Calculated properties

- fourfold vacancy beside Y in polar HfO2 at Δμ(O) = −4.5 eV: VASP (PBEsol, Makov-Payne) (remark: Fermi level 2 eV below the conduction edge) formation energy 1.51 eV